First-principles data

formula & space group & method & R(450 nm) [%] & R(550 nm) [%] & R(633 nm) [%] & R(650 nm) [%] \\
\hline
Ta2C & Pnnm & DFT-r2SCAN & 47 & 48 & 50 & 50 \\